DFT results

At the r²SCAN+rVV10 level, an adsorbed Zn monomer on the clean (0001) surface of beta-Si₃N₄ (without surface reaction) (remark: this method missed its lab check; the intact adatom is only metastable; the surface is metastable, as it has a lower form) shows a binding energy relative to the free atom (positive = bound) of 1.89 eV.

According to PBEsol, a single Re adatom on bare rutile TiO2(110) (without surface reaction) (remark: the same calculation in r2SCAN+rVV10 missed its lab check; rests on an intact structure that is metastable against reacting with the surface; depends on the slab's thickness) has a binding energy relative to the free atom (positive = bound) of 3.61 eV.

At the rev-vdW-DF2 level, a single In adatom supported on a MoTe₂ monolayer sheet (without surface reaction) (remark: the same calculation in r2SCAN+rVV10 missed its lab check) shows a binding energy relative to the free atom (positive = bound) of 1.18 eV.

At the r²SCAN+rVV10 level, a single iron adatom on the (111) surface of TiN with a full monolayer of fluorine where the next nitrogen layer would be (without surface reaction) (remark: this method missed its lab check; rests on an intact structure that is metastable against reacting with the surface; an idealized termination) shows a binding energy relative to the free atom (positive = bound) of 0.58 eV.